Simulation summary

tetragonal CaLa2Se4 in I-42d was studied in GGA-PBEsol (remark: without LO-TO splitting), where its top zone-centre optical mode equals 184 cm^-1.